r2SCAN run on Sc₄As₃Te (space group #194), Ni on the As site (Ni_{As}) (site 1 of 2), 1 in every 18 substituted finished: substitution energy E_sub = 4.09 eV
PET-OMat-S (machine-learned potential) run on Ba₄Ca₅ (space group #139), Sr on the Ba site (Sr_{Ba}), 1 in every 12 substituted finished: substitution energy E_sub = -0.04 eV
r2SCAN+SOC run on Au₃Ag₂Bi₃ (space group #193), Cd on the Ag site (Cd_{Ag}), 1 in every 8 substituted (remark: doubtful: it includes the strain energy of another functional's geometry) finished: substitution energy E_sub = -0.21 eV
PBEsol run on MgLaZnIn (space group #216), Hg on the Zn site (Hg_{Zn}), 1 in every 8 substituted finished: substitution energy E_sub = -0.56 eV
LDA run on Zn₂GaNO₂ (space group #36), Cd on the Ga site (Cd_{Ga}), 1 in every 6 substituted (remark: doubtful: it includes the strain energy of another functional's geometry) finished: substitution energy E_sub = 4.10 eV
r2SCAN-L run on Ta3NbV2C6 (space group P4mm), Ti substituting for V (site 1 of 2), 1 in 8 (remark: doubtful: it includes the strain energy of another functional's geometry) finished: substitution energy E_sub = -1.31 eV
PBEsol run on Mg₃HfTi₂N₆ (space group #12), C on the N site (C_{N}) (site 2 of 2), 1 in every 18 substituted finished: substitution energy E_sub = 3.89 eV
r2SCAN run on Hf₄GeC₂P (space group #187), Si on the C site (Si_{C}), 1 in every 8 substituted finished: substitution energy E_sub = 2.68 eV
optPBE-vdW run on HfTaS2Se2 (space group Cm), As substituting for Se (next to 3 Ta), 1 in 12 (remark: doubtful: it includes the strain energy of another functional's geometry) finished: substitution energy E_sub = 1.09 eV
r2SCAN run on tetragonal lanthanum vanadate (space group #141), Pd on the vanadium site (Pd_{V}), 1 in every 6 substituted finished: substitution energy E_sub = 11.36 eV
HSE06 run on Ba3ZrTa2O9 (space group P4/mmm), S substituting for O (site 2 of 4), 1 in 18 finished: substitution energy E_sub = 3.64 eV
SevenNet-0 (machine-learned potential) run on Ta₂TiC₃ (space group #164), Si on the C site (Si_{C}) (site 4 of 4), 1 in every 24 substituted finished: substitution energy E_sub = 2.83 eV
MS-PBEl run on Cs₄AuHCl₂ (space group #10), Br on the Cl site (Br_{Cl}) (site 1 of 2), 1 in every 8 substituted (remark: doubtful: it includes the strain energy of another functional's geometry) finished: substitution energy E_sub = 0.24 eV
HSE06 run on ordered In₀.₆Ga₀.₄As₀.₂Sb₀.₈ (space group #1), Pb on the In site (Pb_{In}) (next to 1 As and 3 Sb), 1 in every 9 substituted (remark: doubtful: it includes the strain energy of another functional's geometry) finished: substitution energy E_sub = 1.31 eV
PBEsol run on ordered Ba₀.₅Sr₀.₅SO₄ (space group #164), Cl on the O site (Cl_{O}) (1-fold site), 1 in every 24 substituted finished: substitution energy E_sub = 2.79 eV
PBEsol run on Ta₃Mo₂Rh (space group #123), Cr on the Mo site (Cr_{Mo}), 1 in every 8 substituted finished: substitution energy E_sub = 0.42 eV